DFT results

Task: estimate the r2SCAN result for KAl(NH2)4 (C2221).
Answer: shear modulus μ 8.7 GPa, Young's modulus 22.1 GPa, Poisson's ratio ν 0.28, crystal density 1.53 g/cm³, bulk modulus 16.5 GPa and universal anisotropy 0.59
Measurements on KAl(NH2)4 (α, orthorhombic) find a density of 1.47 g/cm³ (calculated from X-ray cell).

Task: estimate the r2SCAN result for WNi2Pt (I-4m2).
Answer: N(E_F) with SOC 0.60 per eV per atom and E_coh with spin-orbit coupling 5.63 eV atom⁻¹

Task: estimate the r2SCAN result for PbZn(SeO4)2 (R-3).
Answer: m_e* (∥ ab) 0.55 mₑ and effective electron mass in the c direction 0.94 mₑ

Q: What does r2SCAN give for Ba2RhIrGa6 (C2/m)?
A: The R(450 nm) is 54 %, the R(550 nm) is 54 %, the R(633 nm) is 53 % and the R(650 nm) is 52 %.

Task: estimate the r2SCAN result for Nb6MnAl (Pm-3).
Answer: J_s 0.035 T and spin polarization at the Fermi level -15 %

Q: What does r2SCAN+rVV10 give for C24H30N4NiO2 (P-1)?
A: The size of the O NMR quadrupolar coupling C_Q is 6.68 MHz and the frequency of the uppermost O NQR line is 1.83 MHz.

Q: What does r2SCAN give for CuGaCrSe4 (P4122)?
A: The net magnetic moment μ is 0.4 Bohr magnetons per atom.

Q: What does r2SCAN+rVV10 give for Ca2SbS (R-3m)?
A: The wavelength of the dip in reflectivity is 480 nm and the reflectivity at the bottom of the spectral dip is 14 %.

Task: estimate the r2SCAN result for the 121Sb Mössbauer spectrum of Sr2Pt3CuSb4 (P-4m2).
Answer: ⟨δ⟩ relative to InSb 0.48 mm/s

Q: What does r2SCAN+rVV10 give for KPI4 (C2)?
A: The volume is 41 Å3/atom.

Task: estimate the r2SCAN+rVV10 result for PbVO3Cl (Pnma).
Answer: second-order elastic constant C44 37.9 GPa, second-order elastic constant C55 18.6 GPa and second-order elastic constant C66 4.6 GPa

Task: estimate the r2SCAN result for Y4PdPS2 (P2/m).
Answer: formation energy from the elements -1.8 eV atom⁻¹